Simulation summary

PBEsol gives Cu3Cr4LuO12 in Im-3, No. 204 a net magnetic moment μ of 0.3 Bohr magnetons per atom.
r2SCAN gives Ti3Ba4O10 in I4/mmm, No. 139 a density of 6.020 g/cm³, an average nearest-neighbour interatomic distance of 2.171 angstrom, a lattice constant a of 4.005 angstrom, a c lattice constant of 29.34 angstrom and an average Ti-site bond length (6 nearest neighbors) of 1.998 angstrom.